r2SCAN+U gives Cu2O3 in R-3c a volume of 9.4 Å³/atom.
r2SCAN+rVV10 gives CuHgPCl in I4/mmm a volume of 21.0 Å³/atom.
r2SCAN gives Sr3Zn2O5 in Ccce a volume of 15.4 Å³/atom.
r2SCAN gives TaNiSn in F-43m a volume of 17.6 Å³/atom.
r2SCAN+rVV10 predicts that Nb4P3N in P-6m2 has a volume of 14.6 Å³/atom.
r2SCAN+rVV10 gives La2NiSnS6 in P-3m1 a volume of 23.7 Å³/atom.
r2SCAN+U predicts that Ga2MoO6 in P-1 has a volume of 10.9 Å³/atom.
PBEsol gives Sc4Ni2C in Fd-3m a volume of 15.7 Å³/atom.